RuCuTi2 (Fm-3m); r2SCAN; density: 7.497 g/cm³; mean distance to the nearest neighbour: 2.656 Å; lattice constant a: 6.133 Å; mean distance from the Ti site to its 8 nearest neighbours: 2.656 Å
Cd5S2Te3 (I-4m2); PBEsol; hole mass (harmonic mean over directions): 0.159 m_e; shear modulus (Hill average): 14.89 GPa; Young's modulus (Hill average): 40.47 GPa; elastic constant C11: 74.97 GPa; elastic constant C12: 30.56 GPa
Fr2MnCl6 (Fm-3m); PBEsol; net moment: 0.33 μB per atom
Hg2AsI2 (P-1), same cell size and shape as Hg2SbI2; LDA; calculated band gap: 1.58 eV
GeBi4STe6 (P-3m1); LDA; volume: 30.3 Å³ per atom
ScHf2Cu3 (P4/mmm); HSE06; energy of formation: -0.11 eV per atom
Cs4Si2As3P (Cm); PBEsol; energy of formation: -0.50 eV per atom
MgSc2Zr (P4mm); PBEsol; resistivity at 300 K: 57.8 μΩ cm